{"formula": "gas-phase electron-impact dissociative ionization GeO(OH) + e⁻ → O⁺ + Ge(OH) + 2e⁻", "xc": "B2GP-PLYP-D3(BJ)//ωB97X-D3(BJ)", "remark": "not checked against measurements", "thermochemical threshold energy at 0 K [eV]": 17.58}
{"formula": "dissociation step *CHNH₂ → *NH₂ + *CH on the (100) facet of TiN terminated by both N and Ti", "xc": "RPBE//rev-vdW-DF2", "activation barrier from the adsorbed reactant [eV]": 0.93}
{"formula": "a-InZnO (In:Zn = 1:3)", "case": "Zn atom (bonded to 4 O; 3.78 Å from the defect) at an O vacancy holding one H (charge +1; as H on metal; the missing O was bonded to 1 In and 3 Zn; nearest metals Zn at 2.0 Å, Zn at 2.0 Å, In at 2.4 Å, Zn at 2.4 Å and Zn at 3.2 Å)", "xc": "r²SCAN", "remark": "not checked against measurements; a learned potential made the glass; without the cell's charged background, about 0.2 eV higher per unit of positive charge; with the core hole its sign may differ", "initial-state Zn 1s binding-energy shift (relative to its element's mean in the defect-free film) [eV]": -0.12, "initial-state Zn 1s binding-energy shift (relative to the same atom without the defect) [eV]": 0.03}
{"formula": "glassy InGaZnO₄", "case": "In atom (bonded to 6 O; 3.37 Å from the defect) at an O vacancy (charge +2; the missing O was bonded to 1 In, 1 Ga and 1 Zn; nearest metals In at 2.1 Å, Ga at 2.3 Å, Zn at 2.4 Å, In at 3.0 Å and In at 3.4 Å)", "xc": "LAK on r2SCAN geometries", "remark": "such values missed their lab check, which had only other elements; a learned potential made the glass", "quadrupole coupling C_Q of ¹¹⁵In [MHz]": -205}